First-principles data

We ran r²SCAN on MgZnPb<sub>4</sub>Sn<sub>4</sub>Te<sub>10</sub> in No. 6 (remark: doubtful: it includes the strain energy of another functional's geometry) and found that its enthalpy of mixing ΔH<sub>mix</sub> from the R3m end members MgPb<sub>2</sub>Sn<sub>2</sub>Te<sub>5</sub> and ZnPb<sub>2</sub>Sn<sub>2</sub>Te<sub>5</sub> is 24.03 meV per atom.